At the HSE06 level, Sn4Mg2S5Se (Pmm2) shows an E_f of -0.70 eV atom⁻¹.
At the optB86b-vdW level, Sn2GeSi (C2/m) (remark: doubtful: it includes the strain energy of another functional's geometry) shows an E_f of 0.09 eV atom⁻¹.
At the HSE06 level, Li3Ca2 (P-3m1) shows an E_f of 0.08 eV atom⁻¹.
According to r2SCAN, Sn2Zn4AuCuLa2 (Amm2) has an E_f of -0.52 eV atom⁻¹.
According to r²SCAN+D3(BJ), ZnHg2MgTe4 (Pmm2) has an E_f of -0.46 eV atom⁻¹.
According to AM05, Cu5Ag (Cmmm) (remark: doubtful: it includes the strain energy of another functional's geometry) has an E_f of 0.06 eV atom⁻¹.
At the PBEsol level, HfGeS2 (R-3m) shows an E_f of -0.96 eV atom⁻¹.
At the MACE-MPA-0 (machine-learned potential) level, Re2Fe2TiSc (Imm2) shows an E_f of -0.22 eV atom⁻¹.
At the PET-MAD-S 1.6+D3(BJ) (machine-learned potential) level, AlPSiS (P3m1) shows an E_f of -0.62 eV atom⁻¹.
According to PBEsol, Rh3Pt (I4/mmm) has an E_f of -0.02 eV atom⁻¹.
At the WC level, Al3PAsSb (C2221) (remark: doubtful: it includes the strain energy of another functional's geometry) shows an E_f of -0.37 eV atom⁻¹.
According to HSE06, Sn4Mn4InLi3 (I4mm) has an E_f of -0.12 eV atom⁻¹.
At the SCAN+rVV10 level, MgCuAgSiSe4 (I-4) shows an E_f of -0.57 eV atom⁻¹.
According to LDA, In2S2Se (Imm2) has an E_f of -0.57 eV atom⁻¹.
According to HSE06, Ga4In3NAs6 (Cm) has an E_f of -0.30 eV atom⁻¹.
According to SG4, Ti3B4 (Immm) has an E_f of -1.02 eV atom⁻¹.